DFT results

WMo [C2/m], (100) surface, 13.3 Å film
functional: EAM (force field)
surface energy: 2.37 J/m2